Crystal & Symmetry & Theory & Theoretical band gap with spin-orbit coupling [eV] \\
\hline
Pt$_2$Sc$_2$Zn & Immm, orthorhombic & DFT (r2SCAN) & 0.00 \\
IrPt$_3$Sc$_4$ & Pmmm, orthorhombic & DFT (r2SCAN) & 0.00 \\
BaBiO3 & Imma & hybrid DFT (HSE06) & 0.00 \\
Bi$_2$InPd$_7$Sb$_2$ & C2/m, monoclinic & DFT (r2SCAN) & 0.00 \\